First-principles data

| formula | symmetry | system | method | remark | surface energy γ [J/m^2] | experiment |
|---|---|---|---|---|---|---|
| Al7 O12 Sc1(01-18) slab | R-3 | - | r2SCAN | - | 1.70 | - |
| Ca12Al14O33 (C12A7) | I-4 | (310)-oriented surface | r2SCAN | perhaps lowered by a distortion | 1.17 | - |
| N2 Ni5 Pt1(010) slab | Cmmm | - | r2SCAN | - | 0.98 | - |
| Ge2 O6 Pb1(10-11) slab | P-31m | - | r2SCAN | - | 1.13 | - |
| Zr4SnB2N2 | P3m1 | (10-10) surface | r2SCAN | - | 2.13 | - |
| 3C-silicon carbide(110) slab | F-43m | - | r2SCAN | - | 3.19 | SiC (hexagonal, P63mc): mean surface energy 3 J/m² |
| In2SbAs | P41212 | (302) surface | r²SCAN+rVV10 | - | 0.49 | - |
| wurtz-kesterite copper zinc silicon sulfide(010) slab | - | - | r2SCAN | - | 0.37 | - |
| Bi1 F3 In2 O3(010) slab | P21/c | - | r²SCAN+rVV10 | - | 0.76 | - |
| C4 Cs2 N4 Pt1(111) slab | I4/mcm | - | r2SCAN | - | 0.13 | - |
| Ca3 S1 Se1 Te1(11-20) slab | P3m1 | - | r²SCAN+rVV10 | - | 0.93 | - |
| Al2 Li1 Ni1(10-10) slab | P63/mmc | without spin polarization | r2SCAN | - | 1.12 | - |
| alpha-titanium(11-20) slab | - | - | r2SCAN | - | 2.03 | Ti (P63/mmc): mean surface energy 1.7 J/m² |
| Al2 C3 Sc2(0001) slab | R-3m | - | r2SCAN | - | 1.42 | - |
| CdAs2O6 (cadmium metaarsenate) | P-31m | (10-12)-oriented surface | r2SCAN | - | 0.91 | - |
| O7 Ti1 V2(010) slab | C2/c | - | r²SCAN+U+rVV10 | - | 0.90 | - |
| hexagonal neodymium hydroxide(10-10) slab | - | - | r2SCAN | - | 0.42 | - |
| Mo1 Se1 Te1(100) slab | C2/m | - | r²SCAN+rVV10 | - | 0.18 | - |
| In4SbAs3 | Cmcm | (332) surface | r²SCAN+rVV10 | - | 0.52 | - |
| V3Re4Al | I4/mmm | (116) surface | r2SCAN | - | 3.33 | - |
| DyAl3C3 | R3m | (10-14) surface | r²SCAN+rVV10 | may be polar | 1.92 | - |
| Li1 Mo16 O56 Tc1 Zn6(010) slab | P1 | - | r2SCAN | - | 0.21 | - |
| O8 Pa3 Rb1(0001) slab | P-3m1 | - | r²SCAN+rVV10 | - | 0.11 | - |
| Na23 S32 Sb7(001) slab | C2 | - | r2SCAN | perhaps lowered by a distortion | 0.46 | - |
| ordered InSb0.2As0.4P0.4(42-1) slab | C2 | - | r²SCAN+rVV10 | - | 0.71 | - |
| Ba4 O7(001) slab | P4mm | - | r2SCAN | - | 0.40 | - |
| Ga1 O3 Sc1(21-30) slab | P63cm | - | r2SCAN | - | 1.29 | - |
| Cs2GeCl4 | C2/m | (101) surface | r²SCAN+rVV10 | - | 0.22 | - |
| Ba1 Cd2 O3(001) slab | Immm | - | r2SCAN | - | 0.82 | - |
| P4 Si3(210) slab | Pmn21 | - | r2SCAN | - | 0.92 | - |
| ordered Sr0.5Ca1.5PI(0001) slab | R-3m | - | r2SCAN | may be polar | 0.87 | - |
| Cl4 S1 Sc4 Se3(011) slab | Cmm2 | - | r²SCAN+D4 | - | 0.29 | - |